DFT results

gas-phase dissociative electron attachment e⁻ + PdCp(allyl) → Pd(allyl) + Cp⁻ / ωB97M-V//ωB97X-D3(BJ) (remark: not checked against measurements) / thermochemical threshold E_th(0 K) 1.26 eV
Rh(Me-amd)(CO)2 adsorbed on Rh(111), Me-amd: N,N'-dimethylacetamidinate / rev-vdW-DF2 / shortest adsorbate-surface Rh-Rh bond length 2.61 angstrom / shortest N–Rh bond length between adsorbate and surface 2.14 angstrom / shortest C–Rh bond length between adsorbate and surface 1.95 angstrom / r_max(Rh–N), adsorbate-internal bonds 2.08 angstrom / r_max(C–N), adsorbate-internal bonds 1.47 angstrom / r_max(Rh–C), adsorbate-internal bonds 2.54 angstrom
ZnGaInO4 (P2/m, #10), nearest-neighbor Sn_{Ga}–N_{O} pair, Ga and Zn ordered in rows, charge +1, spin 1/2, on the O site with 2 Ga and 2 Zn at a mean 2.03 Å, about C1 symmetry, nucleus: N with 1 Ga at 1.92 Å, 1 Zn at 1.98 Å and 1 Sn at 2.03 Å, part of the defect and with the most spin / hybrid DFT (HSE06) / isotropic hyperfine parameter A_iso of ¹⁴N 30.1 MHz / axial part b of the ¹⁴N hyperfine interaction (A∥ = a_iso + 2b) 38.8 MHz / ¹⁴N NQCC 4.19 MHz / quadrupole asymmetry parameter 0.47 / atomic spin population (Voronoi partitioning) 0.833 electrons / N_s↑ − N_s↓ in the atom's PAW sphere 0.021 electrons
gaseous Al(OEt)3 / PBE0-D3(BJ) / dipole moment of the molecule, μ 0.33 D / HOMO energy level -7.86 eV / calculated HOMO-LUMO separation 7.45 eV / zero-point energy (ZPE) 557.6 kJ mol⁻¹ / standard-state entropy at 298 K 498 J/(mol K) / calculated harmonic wavenumber of the strongest IR absorption band 1206 cm⁻¹